Task: estimate the HISS result for the (010) surface of Hf3Pd2NiGaAl2 [Amm2] (18.2 Å film).
Answer: density of states N(E) averaged over approximately EF ± 0.2 eV 0.328 states/eV per atom

Task: estimate the r2SCAN+D3(BJ)+SOC result for the (001) surface of ZrTa5Mo6 [Immm] (20.4 Å film).
Answer: density of states N(E) averaged over approximately EF ± 0.2 eV 0.855 states/eV per atom

Task: estimate the DFT-LDA result for CrRu2 [C2/m].
Answer: density of states N(E) averaged over approximately EF ± 0.2 eV 1.028 states/eV per atom

Task: estimate the r²SCAN result for the MoTa2 (100) surface [No. 12] (thickness t = 12.0 Å) (remark: doubtful).
Answer: density of states N(E) averaged over approximately EF ± 0.2 eV 1.094 states/eV per atom

Q: What does r²SCAN give for Cu2LaP2 [No. 129]?
A: The density of states N(E) averaged over approximately EF ± 0.2 eV is 0.169 states/eV per atom.

Q: What does GGA-PBEsol give for the Cu5Pt2Ge (100) surface [No. 55] (thickness t = 7.9 Å)?
A: The density of states N(E) averaged over approximately EF ± 0.2 eV is 0.306 states/eV per atom.

Q: What does HISS give for the Pd13Rh2 (100) surface [No. 2] (thickness t = 9.0 Å)?
A: The density of states N(E) averaged over approximately EF ± 0.2 eV is 0.340 states/eV per atom, the spin polarisation near the Fermi level is -51.25 % and the maximum local spin moment is 1.802 μ_B.

Task: estimate the GGA-PBEsol result for the (110) surface of FeCo2Pt [P4mm] (7.4 Å film).
Answer: density of states N(E) averaged over approximately EF ± 0.2 eV 1.076 states/eV per atom, spin polarisation near the Fermi level -55.82 % and maximum local spin moment 2.963 μ_B

Task: estimate the r²SCAN result for a (111) thin film of Rh3Ti (slab thickness of about 13 Å).
Answer: density of states N(E) averaged over approximately EF ± 0.2 eV 0.945 states/eV per atom

Task: estimate the GGA-PBEsol result for the Ni3Y2B6 (010) surface [No. 65] (thickness t = 8.6 Å).
Answer: density of states N(E) averaged over approximately EF ± 0.2 eV 0.548 states/eV per atom

Q: What does HSE give for the AuPd5 (010) surface [No. 12] (thickness t = 12.4 Å) (remark: doubtful)?
A: The density of states N(E) averaged over approximately EF ± 0.2 eV is 1.234 states/eV per atom.

Task: estimate the r²SCAN result for the Ca8PN4 (001) surface [No. 216] (thickness t = 5.2 Å).
Answer: density of states N(E) averaged over approximately EF ± 0.2 eV 0.219 states/eV per atom

Task: estimate the r2SCAN+SOC result for the GaPd8Te2 (100) surface [No. 2] (thickness t = 8.1 Å).
Answer: density of states N(E) averaged over approximately EF ± 0.2 eV 0.523 states/eV per atom

Q: What does HSE give for the (11-20) surface of TiNb3C3 [R3m] (6.2 Å film) (remark: doubtful: the k-mesh, or the interpolation on it, may be too coarse)?
A: The density of states N(E) averaged over approximately EF ± 0.2 eV is 0.399 states/eV per atom.

Q: What does GGA-PBEsol give for the Ga3NiIr2Ti3 (10-10) surface [No. 189] (thickness t = 6.1 Å)?
A: The density of states N(E) averaged over approximately EF ± 0.2 eV is 1.113 states/eV per atom.

Task: estimate the HSE result for a (100) thin film of Bi3La (film thickness ca. 9 Å, Miller indices {110} in the underlying tetragonal lattice, Sb substitution at the outermost Bi positions).
Answer: density of states N(E) averaged over approximately EF ± 0.2 eV 0.464 states/eV per atom

Task: estimate the r2SCAN+rVV10 result for Ti2Ni2Zn3 [R-3m].
Answer: density of states N(E) averaged over approximately EF ± 0.2 eV 0.391 states/eV per atom

Q: What does HSE give for the (110) surface of Ir3Ni [P4/mmm] (3.8 Å film)?
A: The density of states N(E) averaged over approximately EF ± 0.2 eV is 1.119 states/eV per atom.

Task: estimate the GGA-PBEsol result for the Nb2Ti2CN3 (110) surface [No. 123] (thickness t = 10.8 Å).
Answer: density of states N(E) averaged over approximately EF ± 0.2 eV 0.400 states/eV per atom

Q: What does HISS give for the Pd4PtMg (100) surface [No. 65] (thickness t = 5.9 Å)?
A: The density of states N(E) averaged over approximately EF ± 0.2 eV is 0.461 states/eV per atom.

Q: What does MVS give for BiLa2Te [No. 166]?
A: The density of states N(E) averaged over approximately EF ± 0.2 eV is 0.462 states/eV per atom and the average band velocity magnitude at EF is 5.784 10⁵ m/s.

Q: What does HSE give for the (100) surface of NbSn2 [I4/mmm] (3.6 Å film)?
A: The density of states N(E) averaged over approximately EF ± 0.2 eV is 0.758 states/eV per atom.

Task: estimate the GGA-PBEsol result for the Au2La3As4 (010) surface [No. 12] (thickness t = 8.4 Å).
Answer: density of states N(E) averaged over approximately EF ± 0.2 eV 0.311 states/eV per atom

Q: What does optB88-vdW give for the Bi8Pd3Pt (0001) surface [No. 148] (thickness t = 3.9 Å) (remark: doubtful)?
A: The density of states N(E) averaged over approximately EF ± 0.2 eV is 0.271 states/eV per atom.